Within r²SCAN, a phosphorus interstitial defect in cobalt aluminide [#221] (a further low-energy defect structure, host Co shifted out of lattice positions, 3 Co and 2 Al around the P atom, which lies 1.03 Å from the closest ideal Co site) (remark: run without spin, though r2SCAN would give the crystal moments) is found to have a q<sub>Bader</sub>(P) of -1.42 e and a P Bader volume of 15.5 Å^3.

Within r²SCAN, P-for-Cu substitution in amorphous Cu<sub>50</sub>Ta<sub>50</sub> (average over sites) (remark: a learned potential made the glass) is found to have a QTAIM charge of P of -1.22 e, a Bader volume of P of 16.4 Å^3, a magnetic moment of P of 0 μ_B and a d<sub>min</sub>(P–X), X = any neighbouring atom of 2.30 Å.